LDA predicts that Be-alloyed rock-salt MgO containing 4 Be in place of Mg per 16 formula units (one quasi-random cell, (001) film clamped to the lattice of VN, space group P1, pseudocubic axes a ≤ b) (remark: not checked against measurements; includes local shifts around the defects) has a mean polar displacement of Mg along a of 0.033 Å, a mean polar displacement of Mg along b of 0.037 Å, a mean polar displacement of Mg along c of 0.078 Å and an ionic polarization from formal charges of 47.4 μC/cm².
r²SCAN+rVV10 predicts that a NaCl-type MgO–BeO superlattice with (111) orientation (4 and 2 cation planes in turn, stress-free, space group P1, pseudocubic axes a ≤ b ≤ c) (remark: not checked against measurements; the rock-salt cell is partly reconstructed; functionals give different space groups) has a mean polar displacement of Mg along a of 0.005 Å, a mean polar displacement of Mg along b of 0.092 Å, a mean polar displacement of Mg along c of 0.005 Å and an ionic polarization from formal charges of 42.9 μC/cm².
LDA predicts that Be-alloyed rock-salt MgO containing 1 Be in place of Mg per 16 formula units ((111) film at -1% biaxial strain, space group Cm, pseudocubic axes a ≤ b ≤ c) (remark: not checked against measurements; includes local shifts around the defects) has a mean polar displacement of Mg along a of 0.015 Å, a mean polar displacement of Mg along b of 0.015 Å, a mean polar displacement of Mg along c of 0.015 Å and an ionic polarization from formal charges of 10.1 μC/cm².
LDA gives Ba-alloyed rock-salt MgO containing 4 Ba in place of Mg per 16 formula units (one quasi-random cell, stress-free, space group P1, pseudocubic axes a ≤ b ≤ c) (remark: not checked against measurements; the rock-salt cell is probably only metastable; the rock-salt cell is partly reconstructed; includes local shifts around the defects) a mean polar displacement of Mg along a of 0.019 Å, a mean polar displacement of Mg along b of 0.166 Å, a mean polar displacement of Mg along c of 0.106 Å and an ionic polarization from formal charges of 24.2 μC/cm².
r²SCAN+rVV10 gives Be-alloyed rock-salt MgO containing 5 Be in place of Mg per 16 formula units (lowest arrangement found, stress-free, space group P1, pseudocubic axes a ≤ b ≤ c) (remark: not checked against measurements; the rock-salt cell is probably only metastable; includes local shifts around the defects) a mean polar displacement of Mg along a of 0.043 Å, a mean polar displacement of Mg along b of 0.049 Å, a mean polar displacement of Mg along c of 0.085 Å and an ionic polarization from formal charges of 68.2 μC/cm².
r²SCAN+rVV10 predicts that rock-salt MgO with 4 Be for Mg in 16 formula units (one quasi-random cell, (001) film clamped to the lattice of TiN, space group P1, pseudocubic axes a ≤ b) (remark: not checked against measurements; includes local shifts around the defects) has a mean polar displacement of Mg along a of 0.055 Å, a mean polar displacement of Mg along b of 0.058 Å, a mean polar displacement of Mg along c of 0.066 Å and an ionic polarization from formal charges of 53.0 μC/cm².
r²SCAN+rVV10 gives Be-alloyed rock-salt MgO containing 4 Be in place of Mg per 16 formula units (one quasi-random cell, stress-free, space group P1, pseudocubic axes a ≤ b ≤ c) (remark: not checked against measurements; includes local shifts around the defects) a mean polar displacement of Mg along a of 0.045 Å, a mean polar displacement of Mg along b of 0.050 Å, a mean polar displacement of Mg along c of 0.073 Å and an ionic polarization from formal charges of 51.8 μC/cm².
LDA predicts that Ba-alloyed rock-salt MgO containing 2 Ba in place of Mg per 16 formula units (one quasi-random cell, stress-free, space group Fmm2, pseudocubic axes a ≤ b ≤ c) (remark: not checked against measurements; the rock-salt cell is partly reconstructed; includes local shifts around the defects) has a mean polar displacement of Mg along a of 0.000 Å, a mean polar displacement of Mg along b of 0.210 Å, a mean polar displacement of Mg along c of 0.210 Å and an ionic polarization from formal charges of 46.8 μC/cm².
PBEsol gives Be-alloyed rock-salt MgO containing 2 Be in place of Mg per 16 formula units (one quasi-random cell, (111) film clamped to the lattice of VN, space group P1, pseudocubic axes a ≤ b ≤ c) (remark: not checked against measurements; includes local shifts around the defects) a mean polar displacement of Mg along a of 0.023 Å, a mean polar displacement of Mg along b of 0.022 Å, a mean polar displacement of Mg along c of 0.007 Å and an ionic polarization from formal charges of 16.1 μC/cm².
PBEsol predicts that rock-salt MgO with 1 Be for Mg in 16 formula units ((111) film clamped to the lattice of NbN, space group Cm, pseudocubic axes a ≤ b ≤ c) (remark: not checked against measurements; includes local shifts around the defects) has a mean polar displacement of Mg along a of 0.019 Å, a mean polar displacement of Mg along b of 0.024 Å, a mean polar displacement of Mg along c of 0.024 Å and an ionic polarization from formal charges of 13.9 μC/cm².